Computed values

We ran DFT-PBEsol on rutile TiO2 with 4 interstitial H and 1 Ti vacancy in 16 formula units (lowest arrangement found, stress-free, space group Cm, the ideal rutile cell's axes a ≤ b) (remark: the same calculation in r2SCAN+rVV10 missed its lab check; functionals disagree on whether it's polar; the cell is polar, so this may be a frozen ferroelectric's response; undoped rutile TiO2 comes out much too soft) and found that its soft-mode frequency along a is 61 cm-1, its soft-mode frequency along b is 61 cm-1, its soft-mode frequency along c is 34 cm-1, its soft-mode share of the ionic permittivity along a is 0.11, its soft-mode share of the ionic permittivity along b is 0.11 and its soft-mode share of the ionic permittivity along c is 0.82.

When titanium ad-atom on a single freestanding sheet of 2H-phase MoTe2 is calculated with dielectric-dependent range-separated hybrid r²SCAN (remark: the same atoms are lower as another defect; such values missed their lab check), the transition level above valence band (+2/+1) is 0.22 eV, the transition level below conduction band (+2/+1) is 1.68 eV, the transition level relative to the vacuum level (+2/+1) is -5.18 eV, the transition level above valence band (+1/0) is 1.13 eV, the transition level below conduction band (+1/0) is 0.77 eV and the transition level relative to the vacuum level (+1/0) is -4.27 eV.

We ran ωB97M-V//r²SCAN+rVV10 on the reaction Si* + TaF5(g) → [1 Ta in Si's place, with 1 F adsorbed]* + SiF4(g) at a top Si atom (originally bonded to 4 O) on amorphous SiO2 at a free-OH density of 1.4 nm⁻² (1.45 nm² cell) (remark: not checked against measurements; one patch of a glass that a learned potential made; the site is in a strained three-membered ring; the surface is metastable, as it has a lower form) and found that its reaction energy of the conversion is -1.22 eV.

When AlN in the NaCl (B1) structure containing 8.33% calcium and 4.17% tantalum on the metal sites (stress-free, one quasi-random Al42Ca4Ta2N48 cell) is calculated with DFT (LDA) (remark: the same calculation in r2SCAN+rVV10 missed its lab check), the energy relative to the wurtzite phase is 205.5 meV per formula unit.